When Co7 Pd1 in Fmmm is calculated with PET-OMat-S (machine-learned potential) (remark: without LO-TO splitting), the highest phonon wavenumber at q = 0 (without LO–TO splitting) is 261 cm⁻¹. When Ag1 Al1 O8 W2 in P2/c is calculated with HSE06@PBE, the computed lowest direct band-gap energy E_dir is 4.241 eV. When Ag1 F12 Li3 V2 in P1 is calculated with PBE+U, the V/N is 12.5 Å³/atom. When 4H-SiC is calculated with PBE, the static relative permittivity is 10.6. Experiment gives it a static permittivity of 10.2 (4H). We ran LDA on Ge1 N4 Si2 in P21/m and found that its me* is 0.50 m₀. We ran r2SCAN on cubic Cs3AlF6 in Fm-3m (+2% uniaxial strain along [111]) (remark: without LO-TO splitting) and found that its highest phonon wavenumber at q = 0 (without LO–TO splitting) is 564 cm⁻¹. When a sheet of Ta2Se3S is calculated with PBEsol (remark: doubtful), the D(E) averaged from about 0.2 eV below to about 0.2 eV above EF is 0.444 states/eV per atom. We ran GW (G0W0@PBE) on O6 Sb1 Sr1 Ta1 in F-43m and found that its computed band gap Eg is 4.86 eV. We ran PBE on Mg1 Pb1 in Pmma (biaxial ε∥ = -1.5%, (001) plane) (remark: doubtful: the cells may differ in a second way, such as a distortion that only some of them made, so their differences needn't come from the stated change; without LO-TO splitting) and found that its highest phonon wavenumber at q = 0 (without LO–TO splitting) is 192 cm⁻¹. When LaCrTeO6 in P-31m is calculated with SCAN, the computed band gap Eg is 0.00 eV. When In2PAs in R3m (-1.5% biaxial strain in the (0001) plane) is calculated with LDA, the computed band gap Eg is 0.00 eV. We ran PBEsol on Mo1 P3 Ta1 W1 in P3m1 and found that its unit cell dimension a is 3.228 Å, its unit-cell parameter c is 9.697 Å, its D_calc is 10.51 g/cm³ and its mean distance to the closest neighbouring atom is 2.456 Å. We ran r2SCAN on B2 Co1 Pd1 in I-4m2 and found that its D(E) averaged from about 0.2 eV below to about 0.2 eV above EF is 0.281 states/eV per atom. When ordered Ta0.125Nb0.875C in P2/m (biaxial ε∥ = +2%, (001) plane) is calculated with PBEsol, the D(E) averaged from about 0.4 eV below to about 0.4 eV above EF is 0.367 states/eV per atom, the total energy per atom referenced to zero strain is 16.24 meV atom⁻¹ and the average in-plane stress (σxx + σyy)/2 (tensile > 0) is 11.59 GPa. We ran PBEsol on a sheet of ZrSnSe4 and found that its work function Φ is 5.80 eV. We ran PBEsol on Al1 Ga2 P1 Sb2 in P3m1 and found that its V/N is 25.9 Å³/atom.